DFT results

[r2SCAN+rVV10] K2CuSb in Cmcm: c-axis electron effective mass = 0.23 m_e, me* along a = 0.78 m_e, electron effective mass along the b axis = 0.86 m_e
[r2SCAN] rhombohedral BiCZr₆ in R3̄: calculated energy gap = 0.0 eV
[r2SCAN] tetragonal NdPd₂Ge₂ (neodymium palladium germanide) in I4/mmm: bulk elastic modulus = 119 GPa
[r2SCAN+rVV10] Bi(HF)(BF4)2F in P21/m: V/N = 12 Å^3/atom
[r2SCAN] hexagonal BaZnGe (barium zinc germanide) in P6₃/mmc: product of resistivity and electron mean free path along the least favourable axis = 163 ×10⁻¹⁶ Ω m²
[r2SCAN] tetragonal AsCeORh in P4/nmm: magnetic moment per atom = 0.0 μ_B/atom
[r2SCAN] BaPdCuGa2 in P4/nmm: imaginary part of the interband dielectric function at 0.5 eV = 48, imaginary part of the interband dielectric function at 0.75 eV = 45, imaginary part of the interband dielectric function at 1 eV = 40, imaginary part of the interband dielectric function at 1.25 eV = 33, imaginary part of the interband dielectric function at 1.5 eV = 29, imaginary part of the interband dielectric function at 2 eV = 11
[r2SCAN+U] rutile-type vanadium difluoride: energy above the convex hull = 0.0 meV/atom, crystal density = 3.94 g/cm3 [experiment: density 3.96 g/cm³ (293 K)]